α-cristobalite SiO2(101) with 4.9 single silanols per nm², C atom (in C6H17N3Sn; bonded to 2 H and N) of the adsorbed product of the step O-Sn(NMe2)3* + H → O-Sn(NMe2)2(NMeCH2)* + H2 (earlier: Sn(NMe2)4 binds at O-H and loses NMe2 as HNMe2), coverage 0.61 per nm² | r2SCAN on r2SCAN+rVV10 geometries (remark: the product may have lower forms) | Bader charge of C (ground state): 0.34 e | Bader charge of C (with the core hole, counting its charge): -0.63 e | local spin moment of C (ground state): 0.36 μB | local spin moment of C (with the core hole): 0.25 μB | adsorbate's gain of Bader electrons with the core hole (which overstates the charge transfer): 0.09
low-density amorphous InGaZnO4 (5.53 g/cm³), O atom (neighbours Ga at 1.81 Å (which has 4 O), Zn at 1.99 Å (4 O), In at 2.06 Å (4 O); 1.8 Å from the defect) at an O vacancy (charge +2; the missing O was bonded to 3 In and 1 Ga; nearest metals Ga at 2.1 Å, In at 2.4 Å, In at 2.4 Å, In at 2.6 Å and In at 3.1 Å) | LAK ΔSCF on r2SCAN geometries (remark: not checked against measurements; a learned potential made the glass; without the cell's charged background, about 0.2 eV higher per unit of positive charge) | core-level O 1s binding-energy shift (relative to its element's mean in the defect-free film): 0.90 eV
H-terminated Si(001)-(2×1), band of the scissor of BH2 bonded to two Ge (one mode per cell) at the reacting site after the step BH3(g) + H* → BH2* + H2(g) (at a surface Ge atom next to Ge), 2.4 nm² surface cell | rev-vdW-DF2 (remark: not checked against measurements; the product may have lower forms) | infrared intensity (per cell, field normal to the surface): 11 km/mol
w-Al0.67Sc0.33N:Y with Y at 2.08% of cation sites, zero stress, one Al31Sc16YN48 special quasirandom structure (SQS) | LDA (remark: the same calculation in r2SCAN+rVV10 missed its lab check) | electromechanical coupling kt²: 27.0 %
4H-SiC, C–Ti defect pair (C_i–Ti_Si), 4H polytype, charge +2, Cs symmetry, local vibrational mode: the highest of 2, mainly a stretch of C-C | r²SCAN | isotope shift of the harmonic wavenumber (¹³C in place of ¹²C at the defect's C): -31.2 cm-1 | isotope shift of the harmonic wavenumber (¹³C in place of ¹²C at a C 1.27 Å from the defect's C): -34.9 cm-1
adsorbed CH3NHC on Mo(110) | optB88-vdW//rev-vdW-DF2 (remark: the same calculation in rev-vdW-DF2 missed its lab check) | formation energy (against CH4(g), NH3(g) and H2(g)): 1.12 eV
amorphous HfO2 surface bearing 6.7 OH groups per nm², reaction RuCpEt(CO)2 → Ru(C5H5)(CO)2* + Et* (RuCpEt(CO)2 = dicarbonyl(cyclopentadienyl)(ethyl)ruthenium), 10 Pa gas pressure, 1.19 nm² cell | transition-state theory on r2SCAN+rVV10 (remark: this method missed its lab check on sticking probabilities; a lower path may exist; a structure isn't fully relaxed; one patch of a glass that a learned potential made; the saddle may be that of another motion; with estimated vibrations) | log10 of the prefactor of the reaction from the adsorbed state in s⁻¹ (250 °C): 12.4 | log10 of the rate constant of the reaction from the adsorbed state in s⁻¹ (250 °C): -11.2
solid In2(C2H6NO)2(Me)4 (C2H6NO has SMILES CN(C)[O-]), hypothetical molecular crystal isostructural with its gallium counterpart, space group P21/c, 2 formula units per primitive cell | rev-vdW-DF2 (remark: this method missed its lab check on differences between like compounds; melting and decomposition are ignored; this method overstates metal-organics' vapor pressures, on average over tenfold; the real compound may be bridged, and far less volatile; this functional's sublimation energies depend on the pseudopotentials) | log10 of the vapor pressure in Pa (25 °C): -1.0 | log10 of the vapor pressure in Pa (75 °C): 1.6 | log10 of the vapor pressure in Pa (125 °C): 3.5 | sublimation temperature at a vapor pressure of 1 Torr: 360 K
bare Ru(0001) facet, reaction W(CO)6 → W(CO)5* + CO* (dissociative adsorption), 1.01 nm² supercell | transition-state theory on RPBE//r2SCAN+rVV10 (remark: r2SCAN+rVV10 missed its lab check on barriers; a lower path may exist) | log10 of the rate constant of crossing the barrier in s⁻¹ (from an intermediate, 100 °C): 9.0 | log10 of the rate constant of crossing the barrier in s⁻¹ (from an intermediate, 200 °C): 9.8 | log10 of the rate constant of crossing the barrier in s⁻¹ (from an intermediate, 300 °C): 10.3 | log10 of the rate constant of crossing the barrier in s⁻¹ (from an intermediate, 400 °C): 10.6
a-InZnO (In:Zn = 1:3), Zn atom (bonded to 5 O; 3.69 Å from the defect) at an O vacancy (charge 0; the missing O was bonded to 2 In and 2 Zn; nearest metals In at 1.4 Å, Zn at 2.1 Å, In at 2.7 Å, Zn at 3.2 Å and Zn at 3.3 Å) | r²SCAN (remark: such values missed their lab check; a learned potential made the glass; includes a lasting rearrangement of the glass) | quadrupole coupling C_Q of ⁶⁷Zn: -18.3 MHz | field-gradient asymmetry η: 0.43
HfO2 in the tetragonal P42/nmc structure with Sc replacing 12.5% of the cations, charge-balanced by vacancies on 3.12% of the O sites, zero stress, one Hf28Sc4O62 special quasirandom structure (SQS) | r2SCAN+rVV10 (remark: the tetragonal cell is distorted, and is tetragonal only on average) | mean Bader charge of Sc: 2.12 e | mean Bader charge of Hf: 2.73 e | mean Bader charge of O: -1.37 e
monoclinic ZrO2(-111), hydroxylated (4.5 bridging OH per nm²), reaction O-H* + Ru(tmm)(CO)3 → O-Ru(CO)3(tmm·H)* (Ru(tmm)(CO)3 = tricarbonyl(trimethylenemethane)ruthenium) at a full inhibitor layer of 3-hexyne (bound by hexyne + H* → C6H11*; 3.0 per nm²), surface cell area 1.33 nm² | r2SCAN+rVV10 (remark: not checked against measurements; a higher saddle may lie on the way) | transition-state energy (relative to the separated reactants): 3.02 eV | activation barrier (from the adsorbed state): 3.49 eV | shift of the transition-state energy by the inhibitor (inhibited less uninhibited surface, each at its best site): 2.80 eV
Si3N4 (space group P63/m), β-Si3N4-type lattice, compressed along [2-1-10], other strains unconstrained | r²SCAN (remark: the structure may change to another form before the highest stress) | transverse strain (along [0001], at 18.5% compressive strain): 4.4 % | transverse strain (along [0001], at 19% compressive strain): 4.6 % | transverse strain (along [0001], at 20% compressive strain): 5.1 % | transverse strain (along [0001], at 22% compressive strain): 6.2 % | transverse strain (along [0001], at 24% compressive strain): 7.3 % | transverse strain (along [0001], at 25% compressive strain): 8.0 %
surface dissociation step AlFI3* + * → AlI3* + F* on Al/Ir-terminated IrAl(110) | rev-vdW-DF2 (remark: this method missed its lab check; a bond is so stretched that an adsorbate may be little more than its pieces; the barrier may be far too high, as the path may not begin at the reactant's lowest pose; only an estimate, as no saddle converged) | activation barrier from the adsorbed reactant: 1.75 eV
initially bare Cu(110), after adsorbing 2.8 F per nm², removal of one surface atom as CuF(g), 0.72 nm² cell | r2SCAN+rVV10 (remark: not checked against measurements; an upper bound) | removal energy (at the easiest site found, with any ligands taken from the surface): 4.48 eV
gas-phase reaction Sb(NHMe)3 → SbH(NHMe)2 + HN=CH2 | r2SCAN-D4//PBE0-D3(BJ) (remark: not checked against measurements) | activation enthalpy at 298 K (one step): 177.8 kJ/mol